At the r²SCAN with HSE06 band edges level, a zinc interstitial in ordered Mg0.75Zn0.25O (P-43m) (growth conditions most conducive to defect formation) shows a formation energy with the Fermi level at midgap of 1.75 eV.
According to r²SCAN with HSE06 band edges, F on O's site in MgHgO2 (R-3m) (in equilibrium with the phases into which the crystal would decompose) has a formation energy with the Fermi level at midgap of 1.03 eV.
At the r²SCAN with HSE06 band edges level, interstitial lithium in InF3 (R-3c) (growth conditions most conducive to defect formation) (remark: further charges may be stable) shows a formation energy with the Fermi level at midgap of -2.09 eV.
According to r²SCAN with HSE06 band edges, lithium incorporated on the calcium sublattice in CaGeSiO5 (C2/c) (growth conditions most conducive to defect formation) (remark: further charges may be stable) has a formation energy with the Fermi level at midgap of 0.31 eV.
According to r²SCAN with HSE06 band edges, a zinc-on-germanium antisite in LiNbO3-type ZnGeO3 (growth conditions most conducive to defect formation) (remark: further charges may be stable) has a formation energy with the Fermi level at midgap of 2.30 eV.
According to r²SCAN with HSE06 band edges, nitrogen incorporated on the sulfur sublattice in ordered CaSe0.2S0.8 (C2/m) (4i site at (0.2, 0, 0.3), under the growth conditions most favorable for the defect) has a formation energy with the Fermi level at midgap of 1.35 eV.
At the r²SCAN+rVV10 with HSE06 band edges level, Ni on Mg's site in LaMg3Bi3 (R-3) (in the growth that favours it most) shows a formation energy with the Fermi level at midgap of 1.54 eV.
At the r²SCAN with HSE06 band edges level, Si on Al's site in FeAl3 (P42/mnm) (site 8j at 0.34 0.34 0.26, in the growth that favours it most) (remark: further charges may be stable) shows a formation energy with the Fermi level at midgap of 0.03 eV.
At the r²SCAN+rVV10 with HSE06 band edges level, oxygen incorporated on the bismuth sublattice in Ca5Bi3F (I4/mcm) (lattice site 8h, frac. coords 0.34 0.84 0, in the growth limit where the defect forms most readily) shows a formation energy with the Fermi level at midgap of 2.00 eV.
According to r²SCAN with HSE06 band edges, a sulfur-on-zinc antisite in CdZn2S3 (Cc) (4a site (0.0, 0.25, 0.5), most favorable growth conditions for the defect) has a formation energy with the Fermi level at midgap of 2.31 eV.
At the r²SCAN with HSE06 band edges level, Sr vacancy in SrBe2N2 (I4/mcm) (in the growth that favours it most) (remark: further charges may be stable) shows a formation energy with the Fermi level at midgap of 3.61 eV.
According to r²SCAN+rVV10 with HSE06 band edges, As on Se's site in TeSe5 (C2) (site 2b at 0 0.95 0.5, in the growth that favours it most) has a formation energy with the Fermi level at midgap of 0.52 eV.
At the r²SCAN with HSE06 band edges level, F on S's site in CuHg2AlS4 (I-4) (in the growth that favours it most) shows a formation energy with the Fermi level at midgap of 1.02 eV.
According to r²SCAN+rVV10 with HSE06 band edges, tellurium incorporated on the arsenic sublattice in Ba3As14 (P21/c) (4e (0.39, 0.56, 0.82), under optimal growth conditions for forming this defect) has a formation energy with the Fermi level at midgap of 1.34 eV.
According to r²SCAN with HSE06 band edges, Mg on Al's site in defect chalcopyrite HgAl2Se4 (I-4) (site 2c at 0 0.5 0.25, in the growth that favours it most) has a formation energy with the Fermi level at midgap of 0.62 eV.
According to r²SCAN with HSE06 band edges, dysprosium incorporated on the barium sublattice in Ba2Zr7O16 (R-3) (growth conditions most conducive to defect formation) has a formation energy with the Fermi level at midgap of -1.83 eV.
According to r²SCAN+rVV10 with HSE06 band edges, interstitial hydrogen in half-Heusler LaPdBi (growth conditions most conducive to defect formation) (remark: further charges may be stable) has a formation energy with the Fermi level at midgap of 1.22 eV.
According to r²SCAN with HSE06 band edges, a cadmium-on-zinc antisite in ordered Cd0.75Zn0.25O (Pmn21) (growth conditions most conducive to defect formation) has a formation energy with the Fermi level at midgap of 0.38 eV.
According to r²SCAN+rVV10 with HSE06 band edges, tin incorporated on the arsenic sublattice in Ba2SrAs4 (Fdd2) (Wyckoff site 16b, x = 0.08, y = 0, z = 0.01, growth conditions minimizing the defect formation energy) has a formation energy with the Fermi level at midgap of 1.31 eV.
At the r²SCAN with HSE06 band edges level, fluorine incorporated on the oxygen sublattice in In6WO12 (R-3) (at (0.02, 0.18, 0.88), Wyckoff 18f, defect E_form minimized over allowed chemical potentials) (remark: further charges may be stable) shows a formation energy with the Fermi level at midgap of -1.18 eV.
At the r²SCAN with HSE06 band edges level, nitrogen incorporated on the oxygen sublattice in CuNbO3 (C2/m) (4i site at (0.13, 0, 0.44), under the growth conditions most favorable for the defect) (remark: further charges may be stable) shows a formation energy with the Fermi level at midgap of 3.06 eV.
At the r²SCAN with HSE06 band edges level, W on N's site in ScWN3 (P21/m) (site 2e at 0.78 0.25 0.76, in equilibrium with the phases into which the crystal would decompose) (remark: further charges may be stable) shows a formation energy with the Fermi level at midgap of 6.18 eV.
According to r²SCAN+rVV10 with HSE06 band edges, the chlorine vacancy in InSb2S4Cl (C2/m) (growth conditions most conducive to defect formation) (remark: further charges may be stable) has a formation energy with the Fermi level at midgap of 0.89 eV.
According to r²SCAN+rVV10 with HSE06 band edges, interstitial hydrogen in Cs2Ba3Cu2Sb2S10 (C2/m) (growth conditions most conducive to defect formation) has a formation energy with the Fermi level at midgap of 1.12 eV.